compound, space group, system, functional, remark, result
rhombohedral GST124 (GeSb2Te4), R3m, -, HSE06, -, calculated minimum direct energy gap 0.411 eV
BiVN2F2, Cmmm, "(010) surface, 15.1 Å film", LDA, doubtful: it includes the strain energy of another functional's geometry, surface formation energy 0.3 J m⁻²